1. AlCs₂GaS₄ [C2]: HSE06@PBE calculated minimum direct band gap 4.313 eV